| Compound | Symmetry | Method | Maximum polar LO phonon wavenumber [cm⁻¹] |
|---|---|---|---|
| Sr2Mg2Sb3 | C2/m | r²SCAN and r²SCAN+rVV10 | 270 |
| orthorhombic intermetallic Sr2Sn | Pnma | r2SCAN meta-GGA | 148 |
| monoclinic AgMgGaSe3 (silver magnesium gallium selenide) | Cm | r²SCAN and r²SCAN+rVV10 | 333 |
| tetragonal Mg3Hg2Se5 (magnesium mercury selenide) | I-4m2 | r²SCAN and r²SCAN+rVV10 | 329 |
| IrTa(PO4)3 | P1 | r²SCAN and HSE06 | 1247 |
| rhombohedral KSmS2 (potassium samarium sulfide) | R-3m | r²SCAN and r²SCAN+rVV10 | 298 |
| Sr4SeS3 | C2/m | r²SCAN and r²SCAN+rVV10 | 279 |
| rhombohedral LiSr3TaO6 (lithium strontium tantalum oxide) | R-3c | r2SCAN meta-GGA | 677 |
| orthorhombic Rb2CrCl5·H2O | Pnma | r²SCAN+U and HSE06 | 3546 |
| cubic Sr6MnO8 (strontium manganese oxide) | Fm-3m | r²SCAN+U and HSE06 | 525 |
| orthorhombic perovskite TbFeO3 | - | PBEsol+U | 618 |
| triclinic InPSe3S | P1 | r²SCAN and r²SCAN+rVV10 | 537 |
| Cs2Mn(SO4)F3 | P21/c | r²SCAN+U and HSE06 | 1234 |
| monoclinic Sn(SO3)2 | P2_1/c | r2SCAN meta-GGA | 1048 |
| monoclinic Bi2(SeO3)2(SeO4) | C2/c | r2SCAN meta-GGA | 914 |
| LaGaOSe2 | Pca21 | r2SCAN meta-GGA | 502 |
| monoclinic AgCd2InS4 (silver cadmium indium sulfide) | Cm | r²SCAN and r²SCAN+rVV10 | 343 |
| triclinic SrAg2SnSe3S | P1 | r²SCAN and r²SCAN+rVV10 | 354 |
| SrCo2F6 | P-31m | r²SCAN+U and HSE06 | 486 |
| tetragonal intermetallic Hf2Pt2AlBi | I-42d | r2SCAN meta-GGA | 285 |
| trigonal TiMoTe3F | P3m1 | r²SCAN+rVV10 and HSE06 | 406 |
| orthorhombic HfS3 (hafnium sulfide) | Cmcm | r²SCAN and r²SCAN+rVV10 | 526 |
| monoclinic YMoO4 (yttrium molybdenum oxide) | C2/c | PBEsol+U | 819 |
| BaCa2V2O8 | R-3 | r2SCAN meta-GGA | 936 |